Computed values

Within LC-ωPBE-D3(BJ)/SMD//B3LYP-D4 with no outer waters, the aqueous conversion of [Cu(C3H3NS)(H2O)3]⁺ (distorted tetrahedral, singlet, ligand bound by 1 ring N) to [Cu(C3H3NS)(H2O)2]⁺ (T-shaped, singlet, ligand bound by 1 ring N) (balanced by liquid water; ligand, in any protonation state: thiazole) (remark: not checked against measurements) is found to have a standard Gibbs energy change (ΔG°, 25 °C) of -10.7 kJ mol⁻¹.
Within r²SCAN, F migration by the interstitial mechanism in TaC (Fm-3m) (at rest F takes a site of C and pushes that atom out, at the highest saddle for diffusion in three dimensions, F next to 1 C and 3 Ta, host C displaced off the lattice sites) is found to have a shortest fluorine-carbon distance of 1.88 Å, a shortest fluorine-tantalum distance of 2.09 Å and a distance from F to the nearest ideal C lattice site (vacant) of 0.98 Å.
Within ωB97M-V//ωB97X-D3(BJ), the gas-phase dissociation SiCl3(NMe2) → SiCl3 + NMe2 (remark: not checked against measurements) is found to have a bond dissociation energy (BDE) at 0 K of 4.21 eV.
the gas-phase electron–MoOClI collision process yielding the MoClI⁺ fragment ion, a neutral O atom and 2 free electrons was studied in CCSD(T)//ωB97X-D3(BJ) (remark: not checked against measurements; some of this molecule's thresholds have a large triples correction), where its thermochemical threshold at 0 K equals 15.08 eV.
Within ωB97M-V/SMD//B3LYP-D4 with no outer waters, [Ru(CH3S)(H2O)5]²⁺ dissolved in water (octahedral, doublet, ligand bound by 1 thiol S; ligand, in any protonation state: methanethiolate) is found to have an intrinsic atomic orbital (IAO) charge of the Ru atom of 1.08 e, an intrinsic atomic orbital charge on the methanethiolate ligand of -0.08 e, a mean IAO fragment charge per aquo ligand of 0.20 e, a max q_IAO(H) of 0.446 e and an unpaired spin population on the Ru atom of 0.67.
Within PBEsol + Boltzmann transport, bcc W(100) after random deposition of 8.1 N atoms/nm² and subsequent annealing (mean of 2 samples, 161 Å² surface cell) (remark: the same calculation in r2SCAN missed its lab check; the bare face reconstructs in this cell) is found to have a diffusivity of surface scattering, 1 - p (0 if perfectly specular) of 0.815 and a (ρ_film − ρ0)·t/2 for a thick film with two identical surfaces of 14.11 μΩ cm nm.
Off-center substitutional F at the Si site in PtSi (Pnma, #62) was studied in LAK + defect scattering theory (remark: not checked against measurements; the crystal distorts easily, so it may depend on the cell; may depend on the cell's size), where its average residual resistivity per at.% over crystal directions, dilute limit equals 43.7 μΩ cm per at.%.
Within LAK ΔSCF on r2SCAN geometries, the O atom (of those within 4 Å) whose 1s level changes most at interstitial H (charge -1) in amorphous 2:2:1 indium-gallium-zinc oxide (remark: not checked against measurements; a learned potential made the glass; without the cell's charged background, about 0.2 eV higher per unit of positive charge; some sites aren't minima in HSE06; some sites include a lasting rearrangement of the glass; most sites probably have a lower form) is found to have an avg. ΔBE(O 1s) (32 sites, vs. mean O BE of the defect-free film) of -0.39 eV, a lowest of 32 site-resolved oxygen 1s binding-energy shifts, with the oxygen mean in the defect-free film taken as zero of -1.00 eV, an O 1s BE shift vs. the defect-free film's O mean (highest of 32 sites) of 0.80 eV, a ΔEB(O 1s) averaged over the 3 sites with a first coordination shell of 2 In and 1 Ga, measured from the mean O value in the film without defects of -0.57 eV, an average O 1s binding energy shift of the 3 O atoms coordinated by 3 In, with respect to the O average in the defect-free film of -0.63 eV and a ΔEB(O 1s) averaged over the 3 sites with a first coordination shell of 3 In and 1 Ga, measured from the mean O value in the film without defects of -0.24 eV.
Within a collision-limit estimate on PBE0-D3(BJ), the gas-phase reaction Os(PF3)4 → Os(PF3)3 + PF3 (remark: not checked against measurements; a ground state's spin is unsure) is found to have a log10 of an upper bound on the high-pressure rate constant in s⁻¹ at 200 °C of -5.6, a log10 of an upper bound on the high-pressure rate constant in s⁻¹ at 300 °C of -1.2 and a log10 of an upper bound on the high-pressure rate constant in s⁻¹ at 400 °C of 1.9.
Within r2SCAN-D4//PBE0-D3(BJ), the gas-phase reaction MoF5 + NH3 → MoF4(NH2) + HF (remark: not checked against measurements) is found to have an enthalpy change of the reaction at 298 K of -13.8 kJ mol⁻¹.
gaseous RhHF5 was studied in PBE0-D3(BJ)//ωB97X-D3(BJ) (remark: the doublet is spin-contaminated, so the true gap may be twice this; a species has a lower, rearranged form), where its energy of the doublet relative to the quartet equals 57.0 kJ/mol.
An In atom (neighbours O at 2.06, 2.11, 2.13, 2.20, 2.26 and 2.39 Å; nearest metal In at 3.07 Å; 5.12 Å from the defect) at an O vacancy (charge +1; the missing O was bonded to 1 In, 1 Ga and 2 Zn; nearest metals Ga at 1.8 Å, Zn at 2.1 Å, Zn at 2.5 Å, In at 2.6 Å and Ga at 3.5 Å) in amorphous InGaZnO4 (cooled at 3 K/ps) was studied in HSE06 on r2SCAN geometries (remark: a learned potential made the glass; it may ionize in a larger cell; this form is never the stable one in HSE06), where its s-channel spin population in the atom's projector augmented-wave sphere equals 0.003 electrons, its np↑ − np↓ within the atomic PAW sphere equals 0.002 electrons and its nd↑ − nd↓ in the atom's PAW sphere equals 0.000 electrons.
gas-phase elimination of an atomic chlorine anion from MoH2Cl3⁻ to leave MoH2Cl2 was studied in ωB97M-V//ωB97X-D3(BJ) (remark: not checked against measurements), where its ΔE of dissociation at 0 K equals 2.34 eV.
CaSb2 (P21/m) (r2SCAN structure, axes b < a < c) was studied in r2SCAN + SOC (remark: without dispersion, so weakly bound layers or chains may lie too far apart), where its ρλ product (constant mean free path, from the direction-averaged conductivity) equals 71.8 ×10⁻¹⁶ Ω m².
Within r2SCAN + T-matrix and Boltzmann transport, a nickel interstitial defect (Ni_{i}) in zinc-blende BN (charge +2, 2 unpaired electrons, no free-carrier scattering, 1e20 defects/cm³) (remark: this method missed its lab check on dopants that give free carriers; the defect's scattering is probably a little low; leaves out scattering by the defect's spin or reorientation; rough, as a distortion around the defect is nearly unstable) is found to have a κL (300 K, massless defect, IFC perturbation only) of 282 W/(m·K).
the reaction MoCp(CO)2(NO)* → MoCp(CO)(NO)* + CO* on Mo(110) was studied in r2SCAN+rVV10//rev-vdW-DF2 (remark: this method puts whole depositions too far uphill), where its surface reaction energy ΔE, each adsorbate in its own cell equals -0.13 eV.